With GGA-PBEsol, we obtain for MgNi2Te3 (No. 182) (remark: doubtful: the cell and its end members may not have kept one structure) a MgTe–NiTe mixing energy (P63/mmc endmembers as reference) of 190.4 meV atom⁻¹.